{"formula": "monoclinic HfO2", "sg": "P21/c", "case": "Ti-N pair (Ti(Hf)–N(O)), net charge +3, at the O lattice position having 3 Hf atoms 2.04 to 2.14 Å away", "xc": "r²SCAN", "QTAIM charge of a single Hf atom 3.0 Å away from the defect centre [e]": 2.63, "average Bader charge of 3 O atoms 3.2 Å from the defect center [e]": -1.31, "QTAIM charge of a single Hf atom 3.3 Å away from the defect centre [e]": 2.64, "mean Bader charge on the 2 O atoms in the lower-valued of 2 groups at 3.4 Å from the defect centre [e]": -1.33, "Bader charge of one O atom 3.4 Å from the defect center (higher value of the 2 types at that distance) [e]": -1.29, "QTAIM charge of a single O atom 4.2 Å away from the defect centre [e]": -1.35}